1. amorphous InGaZnO4 (cooled at 270 K/ps), O atom (bonded to 4 Zn at 1.92 to 2.21 Å), defect-free, quenched sample 2: HSE06 on r2SCAN geometries (remark: such values missed their lab check; a learned potential made the glass) ¹⁷O quadrupolar coupling constant C_Q -2.93 MHz
2. amorphous Ga2O3, O atom (bonded to 3 Ga; 3.06 Å from the defect) at interstitial H (charge -1; as a hydroxyl; nearest metals Ga at 2.4 Å, Ga at 2.4 Å, Ga at 2.8 Å, Ga at 3.2 Å and Ga at 3.4 Å): r2SCAN (remark: such values missed their lab check; a learned potential made the glass; metals trap two of the electrons, and in HSE06 such forms are almost never as stable as charge +1; includes a lasting rearrangement of the glass) ¹⁷O quadrupolar coupling constant C_Q 6.28 MHz, quadrupole asymmetry parameter η 0.24
3. amorphous indium gallium zinc oxide with an atomic ratio of In:Ga:Zn = 2:1:1, O atom (bonded to 1 In and 2 Ga at 1.82 to 2.14 Å), defect-free, quenched sample 4: HSE06 on r2SCAN geometries (remark: such values missed their lab check; a learned potential made the glass) ¹⁷O quadrupolar coupling constant C_Q 5.97 MHz
4. amorphous indium gallium zinc oxide with an atomic ratio of In:Ga:Zn = 1:4:1, O atom (bonded to 3 Ga; 2.30 Å from the defect) at an O vacancy holding one H (charge -1; as H on metal; the missing O was bonded to 1 In and 2 Ga; nearest metals Ga at 1.5 Å, In at 1.6 Å, Ga at 2.3 Å, Ga at 3.3 Å and Zn at 3.6 Å): LAK on r2SCAN geometries (remark: such values missed their lab check; a learned potential made the glass; metals trap two of the electrons, and in HSE06 such forms are almost never as stable as charge +1) ¹⁷O quadrupolar coupling constant C_Q 6.85 MHz
5. amorphous indium gallium zinc oxide with an atomic ratio of In:Ga:Zn = 3:1:2, O atom (bonded to 1 In and 3 Zn at 1.93 to 2.13 Å), defect-free, quenched sample 7: r2SCAN with semicore states (remark: such values missed their lab check; a learned potential made the glass) ¹⁷O quadrupolar coupling constant C_Q 1.96 MHz
6. amorphous In-Ga mixed oxide with a molar In-to-Ga ratio of 1:5, O atom (bonded to 3 Ga; 2.95 Å from the defect) at interstitial H (charge -1; as H on metal; nearest metals Ga at 1.5 Å, Ga at 2.5 Å, In at 2.5 Å, Ga at 3.0 Å and Ga at 3.2 Å): r2SCAN (remark: such values missed their lab check; a learned potential made the glass; usually not the lowest form at this charge; includes a lasting rearrangement of the glass) ¹⁷O quadrupolar coupling constant C_Q 5.50 MHz, quadrupole asymmetry parameter η 0.16
7. amorphous form of In₂O₃, O atom (bonded to 4 In; 2.17 Å from the defect) at an O vacancy holding two H (charge +2; as one H on metal and a hydroxyl; the missing O was bonded to 4 In; nearest metals In at 2.0 Å, In at 2.3 Å, In at 2.4 Å, In at 3.0 Å and In at 3.7 Å): LAK on r2SCAN geometries (remark: such values missed their lab check; a learned potential made the glass) ¹⁷O quadrupolar coupling constant C_Q -2.39 MHz
8. amorphous In-Zn mixed oxide with a molar In-to-Zn ratio of 5:1, O atom (bonded to 3 In and 1 Zn; 2.78 Å from the defect) at an O vacancy (charge 0; the missing O was bonded to 3 In and 1 Zn; nearest metals In at 1.8 Å, Zn at 2.4 Å, In at 2.6 Å, In at 2.7 Å and In at 3.0 Å): HSE06 on r2SCAN geometries (remark: such values missed their lab check; a learned potential made the glass; it may ionize in a larger cell) ¹⁷O quadrupolar coupling constant C_Q 4.13 MHz